[DFT-r2SCAN] gallium arsenide (F-43m), Mg on Ga's site at the As core of the perfect 60° dislocation, Burgers vector 1/2⟨110⟩, line along ⟨110⟩, glide plane (111), core structure: glide set, with a 5/7 ring and a single period, one defect per 16.0 Å of line (remark: not checked against measurements; includes the potential of a charged line, which depends on the cell): transition level above the bulk valence band (+1/-1, at the core) = 0.27 eV
[DFT-r2SCAN] silicon carbide (F-43m), C vacancy at the Si core of the Lomer edge dislocation, Burgers vector 1/2⟨110⟩, line along ⟨110⟩, glide plane (001), core structure: 5/7 ring, one defect per 12.3 Å of line (remark: not checked against measurements; the crystal between the cell's cores is strongly sheared): transition level above the bulk valence band (+2/+1, at the core) = 0.95 eV, transition level above the bulk valence band (+1/0, at the core) = 1.07 eV, transition level above the bulk valence band (+2/+1, in the bulk) = 1.31 eV, transition level above the bulk valence band (+1/0, in the bulk) = 1.53 eV